Calculated properties

GaIn3Mg2O8 (space group R-3m, #166) was studied in PBEsol (remark: without LO-TO splitting), where its highest zone-center phonon frequency equals 609 cm-1.

CuSSe (space group Pca2_1, #29) (ε_biax = +1% in the (001) plane) was studied in PBE, where its volume equals 18 Å³/atom.

Within PBEsol, BaCl2O2Zr (space group P4mm, #99) is found to have a density of 4.908 g/cm³, a mean distance to the nearest neighbour of 2.490 Å, a lattice constant a of 3.792 Å, a lattice constant c of 7.797 Å and a mean distance from the Zr site to its 4 nearest neighbours of 2.067 Å.

Sn2GeSi3N8 (space group Pm) (-3% biaxial strain in the (001) plane) was studied in PBEsol, where its lattice constant a equals 7.747 Å, its lattice constant b equals 3.000 Å, its lattice constant c equals 8.076 Å, its density equals 4.999 g/cm³, its mean distance to the nearest neighbour equals 1.781 Å and its shortest distance from Sn to its first shell of neighbours equals 1.958 Å.